When gaseous CrO2Cl⁻ (triplet, anion of: chlorodioxochromium) is calculated with ωB97X-D3(BJ), the E_ZPE is 0.188 eV. We ran ωB97X-D3(BJ) on gaseous Ta(NtBu)Cl3 (name: (tert-butylimido)trichlorotantalum) and found that its E_ZPE is 3.574 eV. We ran ωB97X-D3(BJ) on gaseous SnH3(CF3)⁻ (doublet, anion of: trihydrido(trifluoromethyl)tin) and found that its E_ZPE is 0.812 eV, its minimum harmonic frequency ω_min is 92 cm-1 and its largest harmonic wavenumber is 1788 cm-1. We ran ωB97X-D3(BJ) on gaseous P(NMe2)3⁺ (doublet, cation of: tris(dimethylamino)phosphine) and found that its E_ZPE is 6.865 eV. When gaseous HfOBr⁻ (singlet, anion of: bromooxohafnium) is calculated with ωB97X-D3(BJ), the E_ZPE is 0.077 eV. When gaseous SeCl⁺ (triplet, cation of: selenium monochloride) is calculated with ωB97X-D3(BJ), the E_ZPE is 0.035 eV and the harmonic frequency is 557 cm-1. When gaseous SiMe2Br2⁺ (doublet, cation of: dibromodimethylsilane) is calculated with ωB97X-D3(BJ), the E_ZPE is 2.088 eV. When gaseous AlCl(NMe2)2 (name: chlorobis(dimethylamido)aluminium) is calculated with ωB97X-D3(BJ), the E_ZPE is 4.568 eV. We ran ωB97X-D3(BJ) on gaseous ScEtCl2⁺ (doublet, cation of: dichloro(ethyl)scandium) and found that its E_ZPE is 1.758 eV. When gaseous CoI⁺ (quartet, cation of: cobalt monoiodide) is calculated with ωB97X-D3(BJ), the E_ZPE is 0.019 eV and the harmonic frequency is 301 cm-1. We ran ωB97X-D3(BJ) on gaseous AuF3⁻ (doublet, anion of: gold trifluoride) and found that its E_ZPE is 0.120 eV. We ran ωB97X-D3(BJ) on gaseous GeFI2 (name: fluorodiiodogermyl radical) and found that its E_ZPE is 0.098 eV. When gaseous GeMe3(NHMe)⁺ (doublet, cation of: trimethyl(methylamino)germane) is calculated with ωB97X-D3(BJ), the E_ZPE is 4.452 eV. When gaseous Ba(OH)2⁺ (doublet, cation of: dihydroxobarium) is calculated with ωB97X-D3(BJ), the E_ZPE is 0.642 eV, the minimum harmonic frequency ω_min is 100 cm-1 and the largest harmonic wavenumber is 3884 cm-1. We ran ωB97X-D3(BJ) on gaseous GeCl(NH2)3⁻ (doublet, anion of: triaminochlorogermane) and found that its E_ZPE is 2.133 eV. We ran ωB97X-D3(BJ) on gaseous SnClBr3⁺ (doublet, cation of: tribromochlorotin) and found that its E_ZPE is 0.103 eV, its minimum harmonic frequency ω_min is 55 cm-1 and its largest harmonic wavenumber is 450 cm-1. When gaseous IrH(CO)⁺ (doublet, cation of: carbonylhydridoiridium) is calculated with ωB97X-D3(BJ), the E_ZPE is 0.430 eV. When gaseous ZnMe(StBu) (name: (tert-butanethiolato)(methyl)zinc) is calculated with ωB97X-D3(BJ), the E_ZPE is 4.350 eV. When gaseous SeOF4 (name: tetrafluorooxoselenium) is calculated with ωB97X-D3(BJ), the E_ZPE is 0.395 eV, the minimum harmonic frequency ω_min is 125 cm-1 and the largest harmonic wavenumber is 1081 cm-1. When gaseous MoF6⁻ (doublet, anion of: molybdenum hexafluoride) is calculated with ωB97X-D3(BJ), the E_ZPE is 0.333 eV, the minimum harmonic frequency ω_min is 89 cm-1 and the largest harmonic wavenumber is 690 cm-1. When gaseous HfCl4(py)⁺ (doublet, cation of: tetrachloro(pyridine)hafnium) is calculated with ωB97X-D3(BJ), the E_ZPE is 2.633 eV. We ran ωB97X-D3(BJ) on gaseous Co(SiH3)(CO)2⁻ (doublet, anion of: dicarbonyl(silyl)cobalt) and found that its E_ZPE is 1.057 eV. We ran ωB97X-D3(BJ) on gaseous NF2⁺ (singlet, cation of: nitrogen difluoride) and found that its E_ZPE is 0.213 eV. When gaseous iPr-fmd⁺ (singlet, rearranged, cation of: the neutral radical of the N,N'-diisopropylformamidinato ligand) is calculated with ωB97X-D3(BJ), the E_ZPE is 5.916 eV.